DFT results

| Compound | Space group | Case | Method | Remark | Result |
|---|---|---|---|---|---|
| TlAlTi2S6 | Pmm2 | - | PBEsol | - | harmonic average of the effective mass of holes over crystal directions 0.748 m_e |
| ordered GaSe0.5S0.5 | R3m, No. 160 | - | PBE0@PBE | - | calculated VBM–CBM gap 2.51 eV |
| Mg5ZnSe6 | P4/mmm, No. 123 | - | MACE-MPA-0 (machine-learned potential) | - | bulk elastic modulus 62 GPa |
| Cs3IBr2 | P-6m2 | - | LDA | - | ΘD (elastic) 102.9 K |
| Pt | Im-3m | - | r2SCAN | - | Fermi-surface average of vF 7.275 10⁵ m/s |
| ilmenite CdTiO3 | R-3 | +2% biaxial strain in the (0001) plane, other dimensions held | LDA | - | E_strain 13.31 meV per atom; mean in-plane normal stress in the tension-positive convention 8.887 GPa |
| Ti2PdNiSi4 | Pm, No. 6 | +2.25% [010]/[001] shear strain | PBEsol | doubtful | N(E) within ~0.2 eV of EF 0.333 states/eV per atom |
| Pd4Ni3 | R-3m, No. 166 | ε_biax = +2% in the (0001) plane | MEAM (force field) | - | E_strain 9.843 meV per atom; mean in-plane normal stress in the tension-positive convention 5.566 GPa |
| Na2HgSiO4 | C2221, No. 20 | - | HSE06@PBE | - | calculated VBM–CBM gap 3.13 eV |
| stannite Cu2HgSiTe4 | I-42m | - | r2SCAN | - | formation energy per atom -0.15 eV per atom |
| CsPbSnCl5 | Fmmm, No. 69 | - | PBE | - | formation energy per atom -1.39 eV per atom |
| HfNb4C2N3 | R3m | -0.8% biaxial strain in the (0001) plane | PBEsol | - | N(E) within ~0.2 eV of EF 0.316 states/eV per atom; E_strain 2.368 meV per atom; mean in-plane normal stress in the tension-positive convention -4.341 GPa |